Formula, Case, Method, Remark, log₁₀(k/s⁻¹) at 200 °C, log₁₀(k/s⁻¹) at 300 °C, log₁₀(k/s⁻¹) at 400 °C
inward transport of atomic hydrogen at the NiSi2 (111) facet terminated by silicon, "the most weakly bound atom of an adsorbed layer of 9.8 H atoms/nm² (5 per cell), with the others left on the surface, from its most stable site on the surface to that up to 2.58 Å deep, no tunneling", BEEF-vdW + harmonic transition-state theory on rescaled rev-vdW-DF2 geometries and vibrations, not checked against measurements, -1.5, 1.0, 2.8